DFT results

cubic Y2O3, Fe_Y, lattice site of multiplicity 8 and Wyckoff letter a, bonded to 6 O, bond lengths averaging 2.28 Å
functional: DD-RSH-CAM
remark: this charge state isn't settled
nearest-neighbor Fe-O distance (charge state +3): 1.91 Å
off-center distance of the Fe dopant, charge state +3: 0.31 Å